DFT (r2SCAN) predicts that an O atom (bonded to 2 In and 2 Zn; 2.58 Å from the defect) at interstitial H (charge -1; as H on metal; nearest metals Ga at 1.8 Å, In at 2.0 Å, Zn at 2.3 Å, Ga at 2.9 Å and In at 3.2 Å) in amorphous InGaZnO4 (remark: such values missed their lab check; a learned potential made the glass; usually not the lowest form at this charge; includes a lasting rearrangement of the glass) has a ¹⁷O NMR quadrupolar coupling parameter C_Q of 1.03 MHz and a quadrupole asymmetry parameter η of 0.18.

HSE06 on r²SCAN geometries predicts that an O atom (bonded to 2 In and 2 Zn; 2.86 Å from the defect) at interstitial H (charge -1; as H on metal; nearest metals In at 2.0 Å, In at 2.0 Å, Zn at 2.4 Å, Zn at 2.8 Å and In at 3.6 Å) in amorphous indium gallium zinc oxide with an atomic ratio of In:Ga:Zn = 5:1:3 (remark: such values missed their lab check; a learned potential made the glass; usually not the lowest form at this charge) has a ¹⁷O NMR quadrupolar coupling parameter C_Q of 2.04 MHz.